{"compound": "GeH2Br2", "method": "VASP (PBE-MBD)", "U_latt [kJ/mol]": 49.7, "volume per mole [cm³/mol]": 68.5, "theoretical density [g/cm^3]": 3.42}
{"compound": "CH3F system", "method": "Our DFT code (PBE-D3)", "U_latt [kJ/mol]": 24.8, "volume per mole [cm³/mol]": 27.7, "theoretical density [g/cm^3]": 1.23}